Ti3PdZn2 in P4mm by r2SCAN meta-GGA -> absorption of a small sphere in water (400 to 700 nm) 15 μm²/μm³, absorption of a small sphere in water (700 to 1350 nm) 4.1 μm²/μm³
C4H12FeN10S4 in P-1 by r2SCAN+rVV10 -> electron density of states mass 5.7 m_e, effective density of conduction states at 300 K 3.4e+20 per cm³, distance to the next conduction band 0.47 eV, hole mass 7.6 m_e, hole density of states mass 6.6 m_e, effective density of valence states at 300 K 4.3e+20 per cm³